crystal  space group  system  method  remark  energy of defect formation with the Fermi level at the gap centre [eV]
Cu2AlBSe4  No. 82  Cu vacancy defect (VCu), 2c site at fractional coordinates (0, 0.5, 0.25), growth optimized for forming this defect  r²SCAN with HSE06 band edges  -  -0.70
GaAlF6  No. 148  S-for-F substitution (SF), under the most favorable growth conditions for the defect  r²SCAN with HSE06 band edges  further charges may be stable  3.08